Simulation summary

crystal	symmetry	case	experiment	method	remark	result
In$_{3}$GaN$_{4}$	R$\bar{3}$m, no. 166	pressure: 5 GPa	-	HSE	-	lattice constant a 3.184 Å; lattice constant c 31.29 Å; density 8.528 g/cm³; mean distance to the nearest neighbour 2.237 Å; shortest distance from N to its first shell of neighbours 2.168 Å; longest distance from N to its first shell of neighbours 2.293 Å
MnCoPd$_{2}$Ni$_{8}$	P$\bar{1}$, no. 2	biaxially strained by +2.4% in the (001) plane	-	r²SCAN	-	lattice constant a 5.281 Å; lattice constant b 5.734 Å; lattice constant c 5.697 Å; density 9.159 g/cm³; mean distance to the nearest neighbour 2.469 Å; shortest distance from Pd to its first shell of neighbours 2.506 Å
HfSn$_{3}$S$_{6}$Se$_{2}$	P3m1, no. 156	-	-	r2SCAN+rVV10	-	lattice constant a 3.694 Å; lattice constant c 24.15 Å; density 5.151 g/cm³; mean distance to the nearest neighbour 2.598 Å
C$_{5}$H$_{4}$N$_{2}$Se$_{2}$	P2$_{1}$/m, no. 11	-	-	r2SCAN+D3(BJ)	-	lattice constant a 6.808 Å; lattice constant b 5.626 Å; lattice constant c 8.200 Å; density 2.709 g/cm³; mean distance to the nearest neighbour 1.259 Å; β of the conventional cell 102.5 °
CaLaZn	I4mm	-	-	r²SCAN	-	lattice constant a 3.666 Å; lattice constant c 13.70 Å; density 4.410 g/cm³; mean distance to the nearest neighbour 3.172 Å; shortest distance from Zn to its first shell of neighbours 3.168 Å; longest distance from Zn to its first shell of neighbours 3.178 Å
GdNiO2	P4/mmm	-	-	GGA-PBEsol	-	lattice constant a 3.816 Å; lattice constant c 3.161 Å; density 8.946 g/cm³; mean distance to the nearest neighbour 2.050 Å; shortest distance from Ni to its first shell of neighbours 1.908 Å; longest distance from Ni to its first shell of neighbours 1.908 Å
Zr$_{2}$PdSi$_{2}$	Immm, no. 71	-	-	r²SCAN	-	lattice constant a 3.810 Å; lattice constant b 5.407 Å; lattice constant c 8.249 Å; density 6.743 g/cm³; mean distance to the nearest neighbour 2.557 Å; shortest distance from Pd to its first shell of neighbours 2.436 Å
Ta4CrW3N4	I4mm	-	-	r²SCAN	-	lattice constant a 4.329 Å; lattice constant c 15.49 Å; density 15.83 g/cm³; mean distance to the nearest neighbour 2.171 Å; shortest distance from Cr to its first shell of neighbours 2.098 Å; longest distance from Cr to its first shell of neighbours 2.098 Å
RbRuO$_{3}$	R$\bar{3}$m, no. 166	-	-	r²SCAN	-	lattice constant a 5.401 Å; lattice constant c 18.14 Å; density 5.099 g/cm³; mean distance to the nearest neighbour 2.143 Å
dhcp Co	-	NM calculation	Co (ε, hexagonal, P63/mmc): density = 8.85 g/cm³	GGA-PBEsol	-	lattice constant a 2.408 Å; lattice constant c 7.843 Å; density 9.937 g/cm³; mean distance to the nearest neighbour 2.404 Å
Zn$_{7}$S$_{3}$Se$_{4}$	Imm2, no. 44	biaxially strained by +1% in the (001) plane	-	r²SCAN	-	lattice constant a 3.962 Å; lattice constant b 27.77 Å; lattice constant c 5.467 Å; density 4.802 g/cm³; mean distance to the nearest neighbour 2.385 Å; shortest distance from Se to its first shell of neighbours 2.434 Å
Cu$_{3}$BS$_{4}$	I$\bar{4}$2m, no. 121	-	-	r²SCAN	-	lattice constant a 5.017 Å; lattice constant c 9.965 Å; density 4.366 g/cm³; mean distance to the nearest neighbour 2.054 Å
Cs2Ca2H2Cl3F	Fmmm	-	-	HSE	-	lattice constant a 9.227 Å; lattice constant b 10.11 Å; lattice constant c 11.06 Å; density 3.047 g/cm³; mean distance to the nearest neighbour 2.665 Å
Ba$_{2}$FeTaO$_{6}$	P4/mmm, no. 123	biaxially strained by +1.6% in the (001) plane	-	r²SCAN	not the ground state	lattice constant a 4.089 Å; lattice constant c 8.198 Å; density 7.360 g/cm³; mean distance to the nearest neighbour 2.160 Å; shortest distance from Fe to its first shell of neighbours 2.044 Å; longest distance from Fe to its first shell of neighbours 2.147 Å
Ga$_{7}$NP$_{3}$As$_{3}$	R3m, no. 160	pressure: 3 GPa	-	r²SCAN	-	lattice constant a 3.799 Å; lattice constant c 65.12 Å; density 5.018 g/cm³; mean distance to the nearest neighbour 2.276 Å; shortest distance from P to its first shell of neighbours 2.324 Å; longest distance from P to its first shell of neighbours 2.333 Å
Co$_{8}$Pt$_{3}$	C2/m, no. 12	-	-	GGA-PBEsol	-	lattice constant a 8.077 Å; lattice constant b 3.606 Å; lattice constant c 9.258 Å; density 13.51 g/cm³; mean distance to the nearest neighbour 2.525 Å; β of the conventional cell 105.6 °